Computed values

compound & space group & method & net moment [μB/atom] \\
\hline
intermetallic HgPb$_{5}$Bi$_{2}$ & Pmmm, #47 & r²SCAN+rVV10 & 0.00 \\
trigonal NaCo(CO3)2 & No. 163 & DFT-r2SCAN & 0.00 \\
barium platinum germanide BaPtGe$_{2}$ & Cmcm, #63 & DFT-r2SCAN & 0.00 \\
actinium magnesium telluride Ac$_{2}$MgTe$_{7}$ & Cmmm, #65 & r²SCAN+rVV10 & 0.00 \\
lithium iron titanium oxide LiFeTi$_{2}$O$_{6}$ & R3, #146 & r²SCAN+U & 0.00 \\
intermetallic LuRh$_{7}$ & Fm-3m, #225 & DFT-PBEsol & 0.00 \\
LaMo$_{2}$Si$_{2}$B & P4/mmm, #123 & DFT-r2SCAN & 0.00 \\
Y3Ge5 & Fdd2 & DFT-r2SCAN & 0.00 \\
Ba2Zn3Se & R-3m & r²SCAN+rVV10 & 0.00 \\
PdIn4 & Im-3m & DFT-r2SCAN & 0.00 \\
ReZn & P-6m2 & DFT-PBEsol & 0.00 \\
intermetallic MgHg$_{2}$ & I4/mmm, #139 & DFT-PBE & 0.00 \\